First-principles data

- Sc6P2O (P21/c): r2SCAN meta-GGA heat of formation -1.50 eV/atom
- CuMnTe₄ (P2₁/c, No. 14): r2SCAN+rVV10 heat of formation -0.21 eV/atom
- As₂La₂Mg (P4/mbm, No. 127): r2SCAN+rVV10 heat of formation -1.34 eV/atom
- Ag₃F₈Te (C222, No. 21): r2SCAN meta-GGA heat of formation -1.53 eV/atom